DFT results

a mean-field microkinetic model on rev-vdW-DF2 (worse than guessing on published processes) predicts that plasma-free ALD of Ru metal on Ru(0001) with [RuCl2(CO)3]2 and SiH4 (doses: 10 Pa for 2 s then 100 Pa for 10 s, with 5 s purges) (remark: this model missed its lab check; the model has no sink for the precursor's carbon, so any that stays limits growth; some by-products' volatility is assumed; by-products leave only because the model's crowding weakens their binding; self-limited growth, with solid Ru2Si3 favoured) has a net Ru growth per cycle (100 °C) of 9.3 atoms/nm².